According to PBEsol ΔSCF on r²SCAN+rVV10 geometries, a C atom (in C2F3O2, which has no bond to the surface; bonded to 3 F and C) of reacted CF3COOH (split into C2F3O2 (with no bond to the surface) and H (on N)) on β-Si3N4(0001) (6.0 NH2/nm², 6.0 NH/nm²) (surface coverage 0.67 nm⁻²) (remark: not checked against measurements; other products may be lower) has a BE(C 1s) − BE(C 1s, C bonded to 3 F and C in CF3COOH gas) of -3.11 eV.
At the r²SCAN level, the twin lamella with a thickness of 3d (d = interplanar spacing) on (111) in Pt (Fm-3m, #225) (both interfaces combined) (remark: not checked against measurements) shows a planar fault energy of 327 mJ/m² and an unrelaxed fault energy of 346 mJ/m².
According to r²SCAN, the (100) PtAl2 surface (Fm-3m, #225) (fluorite-type structure, 17.7 Å slab, with a stepped cut in a cell of 4.17 × 8.34 Å, on one of the slab's two faces, for the Al atom 1.77 Å below the outermost atom) has a Bader effective charge Q of 1.94 e and a nearest Al–Pt separation of 2.484 Å.
At the RPBE-D3//r²SCAN+rVV10 level, NH3 adsorbate on monoclinic ZrO2(001) bearing 7.5 bridging F per nm² from fluorination (adsorbed without dissociation, 0.93/nm²) (remark: not checked against measurements) shows an adsorption energy, negative when adsorption is favourable of -1.26 eV.
At the PBEsol level, the band of the Hf-Cl stretch of Cl bonded to Hf (mixed with the skeletal bend at Hf bonded to seven O; 2 modes per cell) at the reacting site after the step O-HfCl3* + H2O → O-HfCl2(OH)* + HCl (earlier: HfCl4 binds at O-H and loses Cl as HCl) on (-111) facet of monoclinic HfO2 hydroxylated to 2.3 terminal and 2.3 bridging OH sites per nm² (1.3 nm² surface cell) (remark: not checked against measurements; the product may have lower forms; less sure, as it couples to atoms that were held) shows an IR intensity per cell with the field normal to the surface of 17 km/mol.
At the scalar-relativistic r²SCAN level, a pair of neutral Ar and Cr atoms in vacuum (lowest state found, E_int/V_nn, with V_nn the nuclear repulsion energy) (remark: not checked against measurements) shows a φ(r = 3 Å) of 3.01e-05.
According to LDA, w-AlN:Y with Y at 16.7% of cation sites, filling adjacent (0001) cation layers successively (no external stress, supercell composition Al40Y8N48) (remark: not checked against measurements) has a lattice parameter a of 3.186 Å and a unit-cell edge c of 5.129 Å.
According to PBEsol on HSE06 geometries, an N dangling bond (backed by two Si) (charge -1; 4.5 Å into the amorphous Si2N2O from the interface; nearest its centre are N at 0.0 Å, Si at 1.6 Å and Si at 1.6 Å) in a stack of Si2N2O on Si(001) (remark: atoms' shifts narrowly missed their lab check; one small model of the interface) has a defect-induced initial-state O 1s CLS of a single atom at 3.0 Å from the centre of the defect of -0.54 eV, a defect-induced initial-state Si 2p CLS of a single atom at 3.2 Å from the centre of the defect of -0.57 eV and a defect-induced initial-state Si 2p CLS of a single atom at 3.4 Å from the centre of the defect of -0.55 eV.